First-principles data

formula  space group  theory  minimum Ta–neighbor distance d<sub>min</sub> [Å]
Ta<sub>2</sub>O<sub>5</sub>  Cm  PBE  1.870
M'-YTaO4  P2/c  r2SCAN  1.873